{"formula": "monoclinic HfO2", "sg": "P21/c", "case": "C on O's site next to Nb on Hf's site, in its lowest form at each charge", "xc": "HSE06 hybrid DFT", "remark": "the supercell may bias an open shell's anisotropy; not checked against measurements", "gradient of formation energy against tensile biaxial strain, (001) plane, charge -2, p-type limit (E_F at VBM) [meV/%]": -122, "∂E_form/∂ε for [100] uniaxial loading with free lateral relaxation, tensile strain positive, charge -2, Fermi energy at the VBM [meV/%]": -108}
{"formula": "β-Ga₂O₃", "case": "Fe(Ga)-Li(Ga) complex, ground-state configuration in each charge state", "xc": "r2SCAN meta-GGA", "remark": "the supercell may bias an open shell's anisotropy; not checked against measurements", "gradient of formation energy against tensile biaxial strain, (001) plane, charge -2, p-type limit (E_F at VBM) [meV/%]": -77, "∂E_form/∂ε for [100] uniaxial loading with free lateral relaxation, tensile strain positive, charge -2, Fermi energy at the VBM [meV/%]": -21}